- amorphous In-Ga-Zn oxide (In:Ga:Zn = 1:3:6), O atom (bonded to 1 Ga and 3 Zn; 3.65 Å from the defect) at interstitial H (charge +1; as a hydroxyl; nearest metals Zn at 2.2 Å, Zn at 2.4 Å, Ga at 2.4 Å, In at 2.7 Å and Zn at 2.8 Å): DFT (r2SCAN) (remark: such values missed their lab check; a learned potential made the glass) NQCC C_Q for ¹⁷O 2.49 MHz, asymmetry η_Q of the quadrupole coupling tensor 0.39
- wurtzite AlN (P6₃mc), substitutional O on the N site adjacent to substitutional Zr on the Al site, charge -1, spin 1/2, about Cs symmetry, nucleus: Al with 4 N at 1.87 to 1.89 Å, 2.95 Å from the atom with the most spin, mean of 2 alike: r2SCAN on HSE06 geometries (remark: the sign means little, as η is near 1) ²⁷Al C_Q 2.39 MHz